DFT results

crystal & space group & case & method & remark & result & experiment \\
\hline
Ac1 Cs1 Se1 Te1 & R3m & uniaxially strained by -2.4% along [0001] & r2SCAN+D3(BJ)-ATM & - & energy relative to the unstrained cell 2.658 meV/atom; uniaxial stress, positive in tension -0.830 GPa & - \\
Co1 Hf1 Zn1 & Cmcm & uniaxially strained by +1.5% along [100] & HSE06 & - & computed band gap 0.00 eV & - \\
Mg4ZnO5 & C2/m & - & r²SCAN & - & electron effective mass 0.35 electron masses & - \\
Cl8 Hf1 Zr3 & R3m & - & SevenNet-0+D3(BJ) (machine-learned potential) & - & lowest optical phonon at the zone centre (negative if imaginary) 43.65 cm⁻¹ & - \\
alpha-quartz GeO2 & P3121 & +1.6% uniaxial strain along [1-100] & HSE06 & - & computed band gap 5.46 eV & unstrained GeO2 (hexagonal, quartz type, P3121): band gap 6.6 eV \\
Au5Al & P4/mmm & on the lattice of Pt5Al & PBEsol & - & density of states within about 0.2 eV of the Fermi level 0.258 states/eV per atom; Drude plasma energy (mean over directions) 7.465 eV; Drude plasma energy (in the basal plane) 7.596 eV; resistivity times mean free path, ρλ (mean over directions) 9.765 10⁻¹⁶ Ω m²; resistivity times mean free path, ρλ (in the basal plane) 9.133 10⁻¹⁶ Ω m²; resistivity times mean free path, ρλ (along c) 11.33 10⁻¹⁶ Ω m² & - \\
Bi2 S6 Sr1 & P-31m & uniaxial [1-100] strain of +2%, laterally clamped & r²SCAN & without LO-TO splitting & highest zone-center phonon 293 cm⁻¹ & - \\
F2 H1 Tl1 & R-3m & uniaxially strained by -1% along [0001] & HSE06 & - & computed band gap 4.81 eV & - \\
Co1 Fe1 Si1 Ti1 & F-43m & -0.75% (001) biaxial strain & PBEsol & - & lowest optical phonon at the zone centre (negative if imaginary) 235.2 cm⁻¹ & - \\
Ga1 Ni1 Ta1 & F-43m & +1% (001) biaxial strain & B1WC & - & computed band gap 0.66 eV & - \\
CuAg & P-6m2 & on the lattice of PdAg & HSE06 & - & computed band gap 0.00 eV & - \\
Ge3 Mo1 Si1 W1 & Cm & - & HSEsol & - & lowest optical phonon at the zone centre (negative if imaginary) 132.2 cm⁻¹ & - \\
Cd1 In2 Mg1 Pt2 & P-4m2 & - & HSE06 & - & density of states within about 0.2 eV of the Fermi level 0.407 states/eV per atom & - \\
As2 Ga4 Ge1 Se1 & I-42m & - & RS-DDH & - & computed band gap 0.93 eV & - \\
Cu1 Sc2 Zr2 & I4/mmm & constrained to the Sc2Zr2Ag lattice & PBEsol & - & phonon-limited resistivity at 300 K 97.0 μΩ cm & - \\
Be2 Cd2 S1 Te3 & Pmm2 & - & r²SCAN & - & computed band gap 1.56 eV & - \\